wolframite-type ScTaO4 [P2/c], Ag substituting for Sc, 12.5% Ag by r2SCAN -> computed widest band gap in the vicinity of the Fermi level 3.196 eV, computed ε(lowest unoccupied) − ε(highest occupied) 0.952 eV
Sn₃GeO₅ [P2₁, no. 4], V_Sn (q = 0) defect (site 2 of 3), 36-atom cell by M08-HX -> computed widest band gap in the vicinity of the Fermi level 4.495 eV, computed ε(lowest unoccupied) − ε(highest occupied) 4.495 eV